When VYSi3 in P63/mmc, No. 194 is calculated with DFT-PBE, the mean atomic volume is 17 Å³/atom.